Crystal	Symmetry	Case	Functional	Result
Ba2SnPbO6	Fm-3m	+0.8% biaxial strain in the (110) plane	DFT-PBEsol	crystallographic density Dx 7.723 g/cm^3; mean nearest-neighbour (NN) spacing 2.248 angstrom; shortest O–neighbor distance in the first coordination shell 2.057 angstrom; largest O–ligand distance in the first coordination shell 2.166 angstrom; lattice strain perpendicular to the (110) planes -0.529 %
ZnCd3S4	No. 6	+0.5% biaxial strain in the (001) plane	Stillinger-Weber (force field)	volume 23.6 Å³/atom